DFT results

DFT-r2SCAN gives ScAu2Zn3 [P6/mmm] an unscreened Drude plasma energy of 4.31 eV, a lowest principal unscreened plasma frequency of 3.22 eV, a lowest plasmon frequency of 8.82 eV, a −ε1/ε2 at 633 nm of 0.19, an opaque-surface solar absorptance α_sol of 37 % and a luminous transmittance of a 10 nm thick film of 33 %.

DFT-r2SCAN predicts that Hf4ZnSnN2 [P-6m2] has an unscreened Drude plasma energy of 3.76 eV, a lowest principal unscreened plasma frequency of 1.86 eV, a lowest plasmon frequency of 16.48 eV, a −ε1/ε2 at 633 nm of 0.15, an opaque-surface solar absorptance α_sol of 41 % and a luminous transmittance of a 10 nm thick film of 26 %.

DFT-r2SCAN predicts that Y₃Ir₂Si₄ [C2/m, #12] has an unscreened Drude plasma energy of 3.82 eV, a lowest principal unscreened plasma frequency of 2.23 eV, a lowest plasmon frequency of 16.35 eV, a −ε1/ε2 at 633 nm of 0.16, an opaque-surface solar absorptance α_sol of 47 % and a luminous transmittance of a 10 nm thick film of 38 %.

DFT-r2SCAN predicts that Sc₃ZnAl₃Si₂ [P-62m, #189] has an unscreened Drude plasma energy of 3.36 eV, a lowest principal unscreened plasma frequency of 2.80 eV, a lowest plasmon frequency of 15.65 eV, an opaque-surface solar absorptance α_sol of 44 %, a luminous transmittance of a 10 nm thick film of 16 % and a bandwidth of hyperbolic dispersion of 0.00 eV.

DFT-r2SCAN gives Mg2Ni2Sn [Immm] an unscreened Drude plasma energy of 5.28 eV, a lowest principal unscreened plasma frequency of 4.06 eV, a lowest plasmon frequency of 14.28 eV, a −ε1/ε2 at 633 nm of 0.09, an opaque-surface solar absorptance α_sol of 40 % and a luminous transmittance of a 10 nm thick film of 31 %.

DFT-r2SCAN predicts that HfNb₂Al₂ [P4/mbm, #127] has an unscreened Drude plasma energy of 4.09 eV, a lowest principal unscreened plasma frequency of 2.54 eV, a lowest plasmon frequency of 17.91 eV, an opaque-surface solar absorptance α_sol of 48 %, a luminous transmittance of a 10 nm thick film of 27 % and a bandwidth of hyperbolic dispersion of 0.00 eV.

DFT-r2SCAN predicts that Y₂NiPt [P2₁/m, #11] has an unscreened Drude plasma energy of 3.58 eV, a lowest principal unscreened plasma frequency of 2.83 eV, a lowest plasmon frequency of 13.10 eV, a −ε1/ε2 at 633 nm of 0.12, an opaque-surface solar absorptance α_sol of 42 % and a luminous transmittance of a 10 nm thick film of 27 %.